Computed values

Crystal, Space group, System, Theory, Remark, Result, expt.
HfPd3Au2, Cmmm, -, r²SCAN, -, minimum optical phonon frequency ω_min at the Γ point (imaginary modes negative) 82.44 cm-1, -
Rb2H2S, I4/mmm, -, GGA-PBEsol, -, minimum optical phonon frequency ω_min at the Γ point (imaginary modes negative) -129.9 cm-1; average ε∞ 3.497; n∞ (orientational average) 1.870; signed birefringence (nε − nω) 0.126, -
Pb3CdSe4, C2/m, -, r²SCAN, -, minimum optical phonon frequency ω_min at the Γ point (imaginary modes negative) 44.78 cm-1, -
MnNi5, P4/mmm, -, MACE-MPA-0 (machine-learned potential), not the ground state, minimum optical phonon frequency ω_min at the Γ point (imaginary modes negative) 104.3 cm-1, -
Hf2ZrRh, P4/mmm, -, GGA-PBEsol, -, minimum optical phonon frequency ω_min at the Γ point (imaginary modes negative) 82.94 cm-1; phonon-limited basal-plane resistivity at 300 K 37.64 μΩ cm; phonon resistivity ρph parallel to c at T = 300 K 48.32 μΩ cm; 300 K electron mean free path 3.094 nm, -
ε-bismuth oxide, Pccn, "(100) in-plane biaxial strain of +3%, no out-of-plane cell relaxation", GGA-PBEsol, -, minimum optical phonon frequency ω_min at the Γ point (imaginary modes negative) 28.84 cm-1; average ε∞ 5.585; n∞ (orientational average) 2.363, unstrained Bi2O3 (P21/c): refractive index = 2.45 (at 589 nm)
Sc6CuAuIn4, I4/mmm, -3% biaxial strain in the (001) plane, MACE-MPA-0 (machine-learned potential), -, minimum optical phonon frequency ω_min at the Γ point (imaginary modes negative) 39.27 cm-1, -
MgRhZn, Amm2, -, HSE, -, minimum optical phonon frequency ω_min at the Γ point (imaginary modes negative) 75.42 cm-1, -
CsRbSrS2O8, R3m, -, GGA-PBEsol, -, minimum optical phonon frequency ω_min at the Γ point (imaginary modes negative) -55.78 cm-1; average ε∞ 2.690; n∞ (orientational average) 1.640; signed birefringence (nε − nω) -0.019, -
LuSbO4, C2/m, -, r²SCAN, -, minimum optical phonon frequency ω_min at the Γ point (imaginary modes negative) 80.92 cm-1; average ε∞ 3.491; n∞ (orientational average) 1.869, -
Zr3NiO, Cmcm, "biaxial ε∥ = +1.5%, (010) plane", GGA-PBEsol, -, minimum optical phonon frequency ω_min at the Γ point (imaginary modes negative) 90.09 cm-1, -
La2Ag3AuSi4, C222, -, PET-MAD-S 1.6 (machine-learned potential), -, minimum optical phonon frequency ω_min at the Γ point (imaginary modes negative) 67.35 cm-1, -
HfTi2Pt4P4, I-42m, -, r²SCAN, -, "minimum optical phonon frequency ω_min at the Γ point (imaginary modes negative) 84.35 cm-1; directionally averaged lattice thermal conductivity κL at 300 K 6.170 W/m-K; κL (⊥ c, 300 K) 6.490 W/m-K; lattice thermal conductivity parallel to c (300 K) 5.530 W/m-K; average lattice thermal conductivity of the isotopically pure crystal at 300 K 6.192 W/m-K", -
Y4Ga2N, I4/mmm, -, HSE, -, minimum optical phonon frequency ω_min at the Γ point (imaginary modes negative) 94.82 cm-1, -
Sc2RuNi, P4/mmm, -, BEEF-vdW, -, minimum optical phonon frequency ω_min at the Γ point (imaginary modes negative) 143.2 cm-1, -
Cs2KCuF6 double perovskite, -, "biaxial ε∥ = -1.6%, (111) plane", HSE, -, minimum optical phonon frequency ω_min at the Γ point (imaginary modes negative) 62.98 cm-1, -